Within r2SCAN+rVV10, C₁₄H₁₈BrClN₂ in P1̄, no. 2 is found to have an energy of formation of -0.1 eV/atom.
Zr₂IrAl in P2₁/m, no. 11 was studied in r²SCAN, where its states at the Fermi level equals 0.74 per eV per atom.
Zn₂Si₂AsP₃ in C2, no. 5 was studied in r²SCAN, where its hole mass (at 23° from the normal to the ab plane) equals 0.25 m_e, its hole mass (along b) equals 0.45 m_e and its hole mass (at 23° from a) equals 0.83 m_e.
NdPdP in P6₃/mmc, no. 194 was studied in r²SCAN, where its wavelength (dip in reflectance) equals 430 nm and its reflectance (dip in reflectance) equals 33 %.
Within r²SCAN, Hf₃Ni₈Cu in R3m, no. 160 is found to have a resistivity times mean free path along worst axis of 23.9 ×10⁻¹⁶ Ω m².
Within r²SCAN, V₂Ni₉Sn in P4/mmm, no. 123 is found to have a magnetisation of 0.13 T and a spin polarisation at Fermi level of 67 %.
wolframite-type InVO₄ was studied in r²SCAN, where its electron density of states mass equals 3.9 m_e, its effective density of conduction states at 300 K equals 1.9e+20 per cm³, its distance to the next conduction band equals 0.51 eV, its hole mass equals 1.7 m_e, its hole density of states mass equals 2.1 m_e and its effective density of valence states at 300 K equals 7.8e+19 per cm³.
Within r²SCAN, HfMn₂Pd₉ in P4/mmm, no. 123 (remark: metallic, and in good metals electrons carry most of the heat) is found to have a bulk over shear modulus of 2.51, a longitudinal sound speed of 4.77 km/s, a transverse sound speed of 2.43 km/s, a mean sound speed of 2.72 km/s, a Debye temperature of 328 K and a minimum lattice thermal conductivity of 0.87 W/(m K).